Pd(001) top electrode / P4mm PbTiO3(001) / SrO-terminated SrRuO3(001) bottom electrode stack under short-circuit conditions, film 17 cation planes thick, TiO2-terminated, cubic perovskite SrRuO3 and fcc Pd both strained to fit the film, abrupt interfaces and a single domain, polarized downward, planes counted in the direction of P by r2SCAN+rVV10 (remark: not checked against measurements) → out-of-plane polar cation-anion offset in cation plane 13 0.25 Å, out-of-plane polar cation-anion offset in cation plane 14 0.32 Å, out-of-plane polar cation-anion offset in cation plane 15 0.24 Å, out-of-plane polar cation-anion offset in cation plane 16 0.29 Å, out-of-plane polar cation-anion offset in cation plane 17 0.19 Å
tetragonal (P4mm) PbTiO3(001) sandwiched between short-circuited Cu(001) electrodes, TiO2-terminated bottom, PbO-terminated top, 16 cation monolayers, fcc Cu electrodes strained to match the film, abrupt single-domain supercell, polarization pointing toward the top electrode, plane 1 at the interface the polarization points away from by r2SCAN+rVV10 (remark: not checked against measurements; the electrode is strained by up to 8.7%) → out-of-plane polar cation-anion offset in cation plane 13 0.31 Å, out-of-plane polar cation-anion offset in cation plane 14 0.41 Å, out-of-plane polar cation-anion offset in cation plane 15 0.31 Å, out-of-plane polar cation-anion offset in cation plane 16 0.39 Å
a shorted capacitor of tetragonal (P4mm) PbTiO3 (001) on SrO-ended SrRuO3(001) and under SrO-ended SrMoO3(001), 17 cation planes thick, ending in TiO2, cubic perovskite SrRuO3 and cubic perovskite SrMoO3 strained to fit the film, abrupt single-domain model, polarized away from the top interface, reached by spontaneous reversal from the opposite polarity, planes counted from the interface that the polarization points away from by r2SCAN+rVV10 (remark: not checked against measurements) → out-of-plane polar cation-anion offset in cation plane 13 0.25 Å, out-of-plane polar cation-anion offset in cation plane 14 0.31 Å, out-of-plane polar cation-anion offset in cation plane 15 0.24 Å, out-of-plane polar cation-anion offset in cation plane 16 0.30 Å, out-of-plane polar cation-anion offset in cation plane 17 0.19 Å